First-principles data

Task: estimate the r2SCAN on HSE06 geometries result for Sr on Hf's site next to Ta on Hf's site in HfO2 (Pca21) (charge -2, spin 1/2, about C1 symmetry, nucleus: Hf with 7 O at 2.03 to 2.25 Å, 3.37 Å from the atom with the most spin) (remark: hardly checked against measurements for such a metal; the electron may be partly the host's own; the isotropic part lacks core polarization).
Answer: A_iso(¹⁷⁷Hf) 6.57 MHz and axial part (A∥ − A_iso)/2 of the ¹⁷⁷Hf hyperfine tensor -0.26 MHz

Task: estimate the PBEsol on HSE06 geometries result for the lanthanum–hydrogen complex (La_Hf–Hᵢ) in ordered Hf₀.₅Zr₀.₅O₂ (Pc) (polar orthorhombic phase, Hf and Zr in alternate (001) planes, charge -1, spin 1/2, about C1 symmetry, nucleus: Hf with 7 O at 2.07 to 2.20 Å, 3.39 Å from the atom with the most spin) (remark: hardly checked against measurements for such a metal; this charge is never the stable one; the isotropic part lacks core polarization).
Answer: A_iso(¹⁷⁷Hf) -3.66 MHz and axial part (A∥ − A_iso)/2 of the ¹⁷⁷Hf hyperfine tensor 2.05 MHz